α-Al2O3 (R-3c), La on Al's site next to Y on Al's site, in its lowest form at each charge by HSE (remark: the supercell may bias an open shell's anisotropy; not checked against measurements) -> strain derivative of the defect formation energy, dE_f/dε, for biaxial tension in the (001) plane, q = +1, EF at the VBM -918 meV/%, strain sensitivity of the defect formation energy under [100] uniaxial tensile stress, signed minimum over orientations (q = +1, Fermi level at VBM) -364 meV/%, max. dE_f/dε over orientations (uniaxial stress ∥ [100], tensile ε > 0, q = +1, EF = E_VBM) -299 meV/%
rutile germanium(IV) oxide (P4₂/mnm, No. 136), substitutional Pt impurity at the Ge site, in its lowest form at each charge by r²SCAN (remark: the supercell may bias an open shell's anisotropy; not checked against measurements) -> strain derivative of the defect formation energy, dE_f/dε, for biaxial tension in the (001) plane, q = +1, EF at the VBM -39 meV/%, linear coefficient of E_f(ε) for uniaxial stress in the [100] direction, ε > 0 in tension, charge state +1, εF at the VBM -10 meV/%
Cu2O (Pn-3m), Zn on Cu's site next to Zn on Cu's site, in its lowest form at each charge by HSE (remark: the supercell may bias an open shell's anisotropy; not checked against measurements) -> minimum dE_f/dε over defect orientations for biaxial tensile strain in the (001) plane, q = +1, EF at the VBM -36 meV/%, maximum dE_f/dε over defect orientations for biaxial tensile strain in the (001) plane, q = +1, EF at the VBM 0 meV/%, strain sensitivity of the defect formation energy under [110] uniaxial tensile stress, signed minimum over orientations (q = +1, Fermi level at VBM) -16 meV/%, max. dE_f/dε over orientations (uniaxial stress ∥ [110], tensile ε > 0, q = +1, EF = E_VBM) 0 meV/%
HfO2 (Pca21), Sc on Hf's site next to Ta on Hf's site, in its lowest form at each charge by HSE (remark: the supercell may bias an open shell's anisotropy; not checked against measurements) -> strain derivative of the defect formation energy, dE_f/dε, for biaxial tension in the (001) plane, q = +1, EF at the VBM 71 meV/%, linear coefficient of E_f(ε) for uniaxial stress in the [100] direction, ε > 0 in tension, charge state +1, εF at the VBM 10 meV/%
HfZrO₄ (hafnium zirconate) (Pc, No. 7), substitutional Ti impurity at the Hf site complexed with a substitutional Ga impurity at the Hf site, an ordered alloy, in its lowest form at each charge by r²SCAN (remark: the pair may not be bound; the supercell may bias an open shell's anisotropy; not checked against measurements) -> strain derivative of the defect formation energy, dE_f/dε, for biaxial tension in the (001) plane, q = -3, EF at the VBM -57 meV/%, linear coefficient of E_f(ε) for uniaxial stress in the [100] direction, ε > 0 in tension, charge state -3, εF at the VBM 28 meV/%
β-gallium sesquioxide (C2/m, No. 12), substitutional F impurity at the O site complexed with a substitutional Be impurity at the Ga site, in its lowest form at each charge by HSE (remark: the supercell may bias an open shell's anisotropy; not checked against measurements) -> strain derivative of the defect formation energy, dE_f/dε, for biaxial tension in the (001) plane, q = +1, EF at the VBM 35 meV/%, linear coefficient of E_f(ε) for uniaxial stress in the [100] direction, ε > 0 in tension, charge state +1, εF at the VBM -10 meV/%
monoclinic ZrO2 (P21/c), Nb on Zr's site next to a vacancy of O, in its lowest form at each charge by DD-r2SCAN (remark: the supercell may bias an open shell's anisotropy; not checked against measurements) -> slope of the defect formation energy versus biaxial strain in the (001) plane (tensile positive) for charge state 0 39 meV/%, ∂E_form/∂ε for [100] uniaxial loading with free lateral relaxation, tensile strain positive, charge 0 10 meV/%
α-quartz silicon(IV) oxide, substitutional S impurity at the O site complexed with a substitutional C impurity at the Si site, in its lowest form at each charge by r²SCAN (remark: the supercell may bias an open shell's anisotropy; not checked against measurements) -> strain derivative of the defect formation energy, dE_f/dε, for biaxial tension in the (001) plane, q = +1, EF at the VBM -1 meV/%, strain sensitivity of the defect formation energy under [100] uniaxial tensile stress, signed minimum over orientations (q = +1, Fermi level at VBM) -55 meV/%, max. dE_f/dε over orientations (uniaxial stress ∥ [100], tensile ε > 0, q = +1, EF = E_VBM) 61 meV/%